GGA-PBEsol gives Ca6SiGeO2 [Imm2] an energy relative to the composition-weighted average of Ca3GeO and Ca3SiO in their Imma forms of 0.104 meV atom⁻¹.